Calculated properties

crystal & space group & case & functional & result \\
\hline
delafossite AgScO2 & R-3m & - & DFT-HSE06 & calculated smallest direct gap 4.16 eV; ρ$_{calc}$ 5.54 g/cm3 \\
AgCd$_2$InSe$_4$ & Pmn2$_1$ & - & DFT-HSE06 & calculated energy gap 1.29 eV \\
ZrBeP & P4/nmm & wavelength: 633, thickness: 10 & DFT-PBEsol & average 700–1350 nm optical absorption per particle volume for a small spherical nanoparticle in water 5.4 μm² per μm³; average interband ε$_2$ from 800 to 2500 nm 26.6 \\
SnBr2 & Pnma & - & r2SCAN+rVV10 & volume per atom 30.8 Å^3/atom \\
Sn2Sb2Te5 & P-3m1 & - & optB86b-vdW & ΔH$_f$ -0.20 eV/atom \\
ScMg$_6$ & R$\bar{3}$m & - & DFT-r2SCAN & calculated energy gap 0.00 eV \\
ZnAl & P6$_3$/mmc & - & DFT-PBEsol & ΔH$_f$ 0.02 eV/atom \\
KTe$_3$ & Cmcm & - & r2SCAN+rVV10, from the optical spectrum & free-carrier plasma energy 7.31 eV \\
ThSn & Fm$\bar{3}$m & - & r2SCAN+rVV10 & volume per atom 32.7 Å^3/atom \\
LaBeSi & P$\bar{6}$m2 & - & DFT-PBE & volume per atom 20.2 Å^3/atom \\
K$_2$NbSbO$_6$ & I4/mmm & - & DFT-HSE06 & calculated smallest direct gap 3.81 eV; ρ$_{calc}$ 5.17 g/cm3 \\
Li$_3$RhHg$_4$ & Im$\bar{3}$m & - & PBEsol, quasi-harmonic to first order & direction-averaged linear CTE at 300 K from PBEsol 22.0 ppm/K; Grüneisen γ (PBEsol, 300 K) 2.09; PBEsol thermal pressure coefficient at 300 K 4.88 MPa/K \\
Ca$_2$ScNbO$_6$ & R3 & - & at 0 K, LDA & maximum r$_{ij}$^S 9.70 pm/V; max. n³r^S 99.1 pm/V; maximum clamped EO figure of merit n³r/ε$_r$ (ε$_r$ in the field direction) 3.81 pm/V \\
Ti$_4$C$_3$N & I4/mmm & - & DFT-r2SCAN & volume per atom 9.9 Å^3/atom \\
monoclinic NbTe2 & C2/m & - & r2SCAN+rVV10 & total magnetic moment per atom 0.00 Bohr magnetons per atom \\
RbAlTe2 & I-42d & - & DFT-r2SCAN & ΔH$_f$ -0.94 eV/atom \\
Cd$_4$P$_5$I & I$\bar{4}$ & - & DFT-r2SCAN & ΔH$_f$ -0.22 eV/atom \\
epsilon-Fe$_3$Ge & - & - & DFT-r2SCAN & current spin polarization 67 %; minimum plasma frequency over all directions 4.54 eV; maximum plasma frequency over all directions 5.50 eV; ρλ product 11.2 10⁻¹⁶ Ω m²; minimum ρλ over the transport axes 8.9 10⁻¹⁶ Ω m²; product of bulk resistivity and mean free path along the least favourable axis 12.9 10⁻¹⁶ Ω m² \\
SrPb$_2$AuO$_6$ & Cmmm & - & r2SCAN, for the best-conducting or the mean polarisation & photon energy at which the imaginary part of the interband dielectric function reaches 1 (highest-conductivity polarization or polarization average) 0.39 eV; first plasmon energy E$_p$ (best-conducting or mean polarisation) 1.38 eV \\
Zn$_2$H$_3$(BF$_4$) & C2 & - & HSE06+D3 & calculated smallest direct gap 5.42 eV; ρ$_{calc}$ 2.95 g/cm3; energy relative to the most stable decomposition products 59 meV atom⁻¹ \\
Ca3Mg2Au2P4 & P-3m1 & - & r2SCAN+rVV10 & Q$_{LSP}$ (−ε′/ε″) at 633 nm 0.00; spectral reflectance at 633 nm 34 %; luminous transmittance in daylight (10 nm film) 40 %; polarization-dependent reflectance difference (633 nm) 1 points \\
CaGe$_4$Sb$_3$Te$_2$ & R$\bar{3}$m & - & DFT-r2SCAN & hyperbolic bandwidth 0.00 eV; CIE 1976 a,b chroma 1; lightness index L* 89; CIELAB a* 0.00; colour coordinate b* -1; lowest principal plasma energy 1.38 eV \\
LuZn$_2$SbO$_6$ & R3 & - & DFT-r2SCAN & ρ$_{calc}$ 7.46 g/cm3; energy relative to the most stable decomposition products 33 meV atom⁻¹; energy of cohesion 4.87 eV/atom \\
Li$_3$NHBr & R3m & - & DFT-r2SCAN & total magnetic moment per atom 0.00 Bohr magnetons per atom \\
Y$_3$CuO$_6$ & P$\bar{1}$ & - & r2SCANh & calculated energy gap 2.00 eV \\
YSbBr$_6$ & R3 & - & HSE06+D3 & total magnetic moment per atom 0.00 Bohr magnetons per atom \\
RhIrO4 & I41md & - & DFT-r2SCAN & ρ$_{calc}$ 9.47 g/cm3; energy of cohesion 4.96 eV/atom; density of states at the Fermi energy 0.508 per eV per atom \\
Pd$_2$GeSb & P$\bar{6}$m2 & - & DFT-PBEsol & ρ$_{calc}$ 9.20 g/cm3; density of states at the Fermi energy 0.31 per eV per atom \\
ThSbTe2 & Cmcm & - & DFT-PBEsol & volume per atom 30.3 Å^3/atom \\
Sc$_4$Pt$_3$ & P4/mmm & - & DFT-PBEsol & ΔH$_f$ -1.01 eV/atom \\
RuPdAl$_2$ & Fm$\bar{3}$m & - & DFT-r2SCAN & ρ$_{calc}$ 8.02 g/cm3; energy of cohesion 5.24 eV/atom; density of states at the Fermi energy 0.356 per eV per atom \\
half-Heusler LiCdSb & - & - & DFT-HSE06 & static dielectric constant κ 27.3 \\